DFT results

Compound, Space group, System, Functional, HSE06 bandgap used in the calculation [eV]
SiTe2, C2/c, "temperature: 600, bands: hse06, carriers: holes, doping: 19", r2SCAN's bands fitted to HSE06's (without spin-orbit coupling), 1.32
orthorhombic ordered Hg0.25Zn0.75Se, "Pmn2_1, No. 31", "temperature: 600, bands: hse06, carriers: holes, doping: 19", r2SCAN's bands fitted to HSE06's (without spin-orbit coupling), 1.71
CdI2-type SiS2, P-3m1, "temperature: 300, bands: hse06, carriers: holes, doping: 19", r2SCAN's bands fitted to HSE06's (without spin-orbit coupling), 2.22